DFT results

According to B3LYP, AgHV2O6 [R3, no. 146] has a theoretical electronic band gap of 2.42 eV.

At the r2SCAN level, SnGaScMgN4 [Pm, no. 6] (under biaxial strain of +3.6% in the (100) plane, other dimensions fixed) shows a theoretical electronic band gap of 1.38 eV.